Calculated properties

PBEsol gives the (11-20) facet of MgScGaO4 (space group R3m) (t_film = 4.9 Å) a surface energy of 1.35 J/m2.